DFT results

Task: estimate the r²SCAN result for Si with an a-La0.5Sm0.5O1.09N0.27 overlayer (remark: a learned potential made the glass; this method failed its lab check).
Answer: density of the dielectric 6.502 g/cm^3 and relative permittivity of the insulating film at optical frequencies 4.717